{"formula": "Ga5AlP2NAs3", "sg": "Pm", "xc": "DFT-PBEsol", "Hill-averaged shear modulus GH [GPa]": 45.70, "Hill Young's modulus EH [GPa]": 115.6, "max. Γ phonon freq. (computed cell) [1/cm]": 526.6, "formation energy referenced to the Pm phases of Ga₅AlP₃As₃ and Ga₅AlN₃As₃ [meV/atom]": 42.33, "Voigt-Reuss-Hill Poisson ratio ν_VRH": 0.265, "Vickers hardness (empirical model) [GPa]": 6.900}